First-principles data

compound	symmetry	system	method	ΔE_sub [eV]
SnS2	Fd-3m	Te substituting for S, 1 in 32	N12	0.7